According to r2SCAN shifted to the HSE06 gap, weberite strontium pyroantimonate has a refractive index for 589 nm light polarised parallel to the a-axis of 1.90, an index of refraction for b-polarized light (589 nm) of 1.89 and a refractive index along the c axis at 589 nm of 1.91.
According to r2SCAN shifted to the HSE06 gap, CuNbO3 in R-3c, No. 167 has a n(E ⊥ c) at 589 nm of 3.87 and a refractive index along the c axis at 589 nm of 2.99.